DFT results

triclinic lithium osmium oxide (Li8OsO6) in P-1, #2 / r2SCAN / field gradient Vzz (Os) 24.9 ×10²¹ V/m² / field gradient's asymmetry (Os) 0.45 / quadrupole coupling size (Os) 517 MHz / highest NQR line (Os) 267 MHz
Pt2Ag4Au3 in C2/m / r2SCAN / field gradient Vzz (Pt) 4.23 ×10²¹ V/m² / field gradient's asymmetry (Pt) 0.05
tetragonal lanthanum aluminum silicide (La5AlSi2) in I4/mcm, #140 / r2SCAN / field gradient Vzz (Al) 0.43 ×10²¹ V/m² / field gradient's asymmetry (Al) 0.00 / quadrupole coupling size (Al) 1.53 MHz / highest NQR line (Al) 0.458 MHz / field gradient's asymmetry (Si) 0.14
Fr2RbHg2F7 in I4/mmm / r2SCAN / field gradient Vzz (Hg) -7.19 ×10²¹ V/m² / field gradient's asymmetry (Hg) 0.00 / quadrupole coupling size (Hg) 67.2 MHz / highest NQR line (Hg) 33.6 MHz
monoclinic barium silver thallium iodide (Ba4AgTlI2) in P2/m, #10 / r2SCAN+rVV10 / field gradient Vzz (Ag) -4.83 ×10²¹ V/m² / field gradient's asymmetry (Ag) 0.00 / field gradient Vzz (Tl) -34.1 ×10²¹ V/m² / field gradient's asymmetry (Tl) 0.96
Mn4Pd5Pt4 in I4/m / r2SCAN / field gradient Vzz (Pt) 4.53 ×10²¹ V/m² / field gradient's asymmetry (Pt) 0.61
La6IrAu2 in P21/c / r2SCAN / field gradient Vzz (Ir) -13.2 ×10²¹ V/m² / field gradient's asymmetry (Ir) 0.92 / quadrupole coupling size (Ir) 260 MHz / highest NQR line (Ir) 147 MHz / field gradient Vzz (Au) -14.2 ×10²¹ V/m² / field gradient's asymmetry (Au) 0.85
rhombohedral sodium indium iridium oxide (Na3In3IrO8) in R-3m, #166 / r2SCAN / field gradient Vzz (Ir) 40.3 ×10²¹ V/m² / field gradient's asymmetry (Ir) 0.00 / quadrupole coupling size (Ir) 796 MHz / highest NQR line (Ir) 398 MHz
orthorhombic CaAu2SiTe4 in I222, #23 / r2SCAN+rVV10 / field gradient Vzz (Au) -39.0 ×10²¹ V/m² / field gradient's asymmetry (Au) 0.06
La2Rh4AuSn3 in P-4m2 / r2SCAN / field gradient Vzz (Au) 1.73 ×10²¹ V/m² / field gradient's asymmetry (Au) 0.00
hexagonal gold niobium sulfide (AuNbS2) in P6_3/mmc, #194 / r2SCAN / field gradient Vzz (Au) -40.7 ×10²¹ V/m² / field gradient's asymmetry (Au) 0.00 / quadrupole coupling size (Au) 538 MHz / highest NQR line (Au) 269 MHz
monoclinic intermetallic Ba4Au2Bi5 in P2/m, #10 / r2SCAN+rVV10 / field gradient Vzz (Au) 39.6 ×10²¹ V/m² / field gradient's asymmetry (Au) 0.62 / quadrupole coupling size (Au) 524 MHz / highest NQR line (Au) 278 MHz